Simulation summary

| formula | space group | case | theory | remark | result |
|---|---|---|---|---|---|
| γ-indium monoselenide | - | uniaxial strain ε = -3% along [1$\bar{1}$00] | DFT (LDA) | - | mean atomic volume 27.5 Å³/atom |
| Na2AlGaS4 | I-4 | - | DFT-r2SCAN | - | lowest zone-center optical phonon frequency (negative if imaginary) 95.48 cm^-1; one-third of the trace of the high-frequency dielectric tensor 4.019; orientationally averaged refractive index in the long-wavelength limit 2.005; Δn (n$_e$ − n$_o$) 0.002 |
| SnI2 | P3m1 | +1.12% shear strain between [0001] and [1-100] | r²SCAN+rVV10 | without LO-TO splitting | ω$_{max}$(Γ) 152 cm^-1 |
| Ca2PF | Pmmn | +2% biaxial strain in the (001) plane | DFT-r2SCAN | - | mean atomic volume 21.7 Å³/atom |